Crystal, Symmetry, Theory, Energy of formation [eV per atom]
tetragonal Si2CTe, "P-421m, #113", DFT-r2SCAN, -0.06
tetragonal Cs2Cd3Te4, "P42/mcm, #132", r2SCAN+rVV10, -0.85